Simulation summary

- GaPOSe₃ (P1, triclinic): LDA V/N 22.3 A^3/atom
- CaMnAs (P4/nmm, tetragonal): r2SCAN+D3(BJ) (remark: doubtful) min. optical phonon freq. at Γ (imag. as negative) 110.2 cm⁻¹
- L12 FePd₃ (Pm3̄m, cubic), at 2.5 GPa: MS-PBEl net magnetization 1.11 μB per atom; vs measured: FePd3 (Cu3Au type (L1_2), Pm-3m) at ambient pressure: saturation moment per atom = 0.975 μB
- Mg₃AlGaS₆ (R3m, rhombohedral): PBEsol formation energy from the elements -1.08 eV per atom
- La3AuZn2 (P4/mmm): PET-OMAD-S (machine-learned potential) (remark: doubtful: it relaxed to a cell whose proportions differ from the given one's by over 8%) formation energy from the elements -0.53 eV per atom
- B₃As₂Sb (I4̄m2, tetragonal), +2% biaxial strain in the (001) plane: OFR2 V/N 15.6 A^3/atom
- WPtCu (P6̄m2, hexagonal), on the lattice of NbPtCu: HSE06 electronic density of states near the Fermi level (within about 0.2 eV) 0.332 states/eV per atom, average Fermi velocity 6.011 10⁵ m/s
- TiRhIr₂Al₈ (P4/mmm, tetragonal): optB88-vdW electronic density of states near the Fermi level (within about 0.4 eV) 0.493 states/eV per atom
- rock-salt CdSe, +1% biaxial strain in the (001) plane: r2SCAN electronic density of states near the Fermi level (within about 0.2 eV) 0.172 states/eV per atom, average Fermi velocity 3.077 10⁵ m/s, E_strain 1.476 meV per atom, mean in-plane stress (negative in compression) 1.225 GPa
- Zn₆SSe₂Te₃ (P3m1, trigonal): TASK theoretical Eg (direct) 1.800 eV
- Zr₂ZnAl (I4/mmm, tetragonal): PET-MAD-S 1.6 (machine-learned potential) Voigt–Reuss–Hill shear modulus 46.62 GPa, polycrystalline Young's modulus (Hill) 121.4 GPa, elastic tensor component C11 148.9 GPa, elastic tensor component C12 70.32 GPa, elastic tensor component C13 86.33 GPa, elastic tensor component C33 133.7 GPa
- ordered K₀.₅Na₀.₅CaIBr₂ (Amm2, orthorhombic): r2SCAN+D4 ⟨ε∞⟩ 3.089, directionally averaged long-wavelength refractive index 1.757
- AgCuGa₂O₄ (P6̄m2, hexagonal): PBEsol elastic tensor component C33 465.0 GPa, elastic tensor component C44 20.92 GPa, ν_VRH 0.349
- α-B, +2.4% biaxial strain in the (0001) plane, other dimensions held: r2SCAN static relative permittivity 9.2; vs measured: unstrained B (β-B, R-3m): static permittivity = 13 (at 0.5 MHz)
- RbLi₂BiBr₆ (R3̄, rhombohedral): r2SCAN ⟨ε∞⟩ 3.079, directionally averaged long-wavelength refractive index 1.755, signed birefringence (nε − nω) -0.212
- TiMoZn₄ (P4/mmm, tetragonal): MACE-MPA-0 (machine-learned potential) (remark: doubtful: it relaxed to a cell whose proportions differ from the given one's by over 8%; without LO-TO splitting) highest Γ-point phonon frequency 208 cm⁻¹
- Cu₃AgCl₄ (I4̄2m, tetragonal): GW (G₀W₀@HSE06) theoretical energy band gap 2.45 eV
- NbNiGe (F4̄3m, cubic), on the lattice of NbNiSn: PBEsol electronic density of states near the Fermi level (within about 0.2 eV) 1.213 states/eV per atom, average Fermi velocity 2.466 10⁵ m/s, maximum local spin moment 0.000 μB, orientationally averaged unscreened plasma frequency 3.743 eV, orientation-averaged ρλ product 10.14 10⁻¹⁶ Ω m²
- Ta5Ru (Cmmm), +1.5% uniaxial strain along [100]: r2SCAN electronic density of states near the Fermi level (within about 0.2 eV) 0.745 states/eV per atom, E_strain 2.109 meV per atom, σ (uniaxial, tension positive) 3.050 GPa
- LaPdPb (P6₃mc, hexagonal): optPBE-vdW formation energy from the elements -0.70 eV per atom
- Ni₂AuAl (P4/mmm, tetragonal): WC theoretical energy band gap 0.00 eV
- ordered RbCl₀.₂₅Br₀.₇₅ (Pm3̄m, cubic), +2.4% uniaxial strain along [110], other dimensions held: PBEsol E_strain 1.576 meV per atom, σ (uniaxial, tension positive) 0.528 GPa
- ordered Ge₀.₅Si₀.₅C (P4̄m2, tetragonal), at 2.5 GPa: PBEsol on HSE06 bands with spin–orbit coupling (remark: doubtful) orientation-averaged electron mobility at room temperature 1473 cm² V⁻¹ s⁻¹, electron mobility in the ab plane at room temperature 1111 cm² V⁻¹ s⁻¹, μe,∥c (300 K) 2198 cm² V⁻¹ s⁻¹, one-third of the trace of the hole mobility tensor at room temperature 407.4 cm² V⁻¹ s⁻¹, mobility of holes parallel to the basal plane at room temperature 409.9 cm² V⁻¹ s⁻¹, hole mobility along the c axis at room temperature 402.5 cm² V⁻¹ s⁻¹
- TiIrCu (Cmcm, orthorhombic), on the lattice of TiCoCu: SevenNet-l3i5 (machine-learned potential) (remark: without LO-TO splitting) highest Γ-point phonon frequency 313 cm⁻¹
- Au₂ZnSnSeTe₃ (Cm, monoclinic): HISS V/N 29.7 A^3/atom
- NbVMn₂ (Cmmm, orthorhombic): PBEsol (remark: doubtful: it relaxed to a cell whose proportions differ from the given one's by over 8%) V/N 12.7 A^3/atom
- MgGeN₂ (P3m1, trigonal): PBEsol Voigt–Reuss–Hill shear modulus 71.80 GPa, polycrystalline Young's modulus (Hill) 183.8 GPa, elastic tensor component C11 251.3 GPa, elastic tensor component C12 97.98 GPa, elastic tensor component C13 68.19 GPa
- NaRhSSe (R3m): MS2 (remark: doubtful: it includes the strain energy of another functional's geometry) formation energy from the elements -0.81 eV per atom
- ordered Mg₀.₂Zn₀.₈Se (R3̄m, rhombohedral): LDA V/N 18.5 A^3/atom
- Sr2Cu (I4/mmm): SevenNet-l3i5 (machine-learned potential) elastic tensor component C44 10.77 GPa, ν_VRH 0.250, polycrystalline longitudinal sound velocity 3.235 km s⁻¹, polycrystalline transverse sound velocity 1.867 km s⁻¹, Debye characteristic temperature from elastic data 188.0 K
- Co₃AsTe₄ (I4̄2m, tetragonal): HSE12s net magnetization 1.00 μB per atom
- CsCaTlF₄ (I4mm, tetragonal): AK13 directionally averaged hole effective mass (harmonic mean) 2.323 m₀